crystal; space group; system; functional; computed band gap Eg [eV]; experiment
BaCuSeF; P4/nmm; on the lattice of SrCuSeF; HSE06; 2.5; BaCuSeF (P4/nmm): band gap = 3.0 eV (298 K, bulk sample, undoped)